Computed values

half-Heusler ScNiSb (F-43m); r²SCAN; bulk modulus 113 GPa
Ge2SSe (Cc); GLLB-SC; mean electron effective mass 0.27 m_e
CaAgAs (P-62m); PBE (remark: without LO-TO splitting); highest zone-center phonon frequency 226 cm-1
Zn2SnGeO6 (R3); PBEsol0; calculated smallest direct gap 3.932 eV
tetragonal zirconium(IV) oxide, +3% biaxial strain in (001), no Poisson relaxation; PBE; energy relative to the unstrained cell 32.31 meV/atom; mean in-plane stress, positive in tension 14.50 GPa
ordered PbS0.25Se0.5Te0.25 (R3m), (0001) biaxial strain, ε = +1%; LDA; mean electron effective mass 0.12 m_e
WReO6 (P4/mmm), +1% uniaxial deformation along [001]; LDA; density of states within about 0.2 eV of the Fermi level 0.169 states/eV per atom
Hf3SnS8 (P2/m); PBE+D3(BJ); formation energy -1.38 eV/atom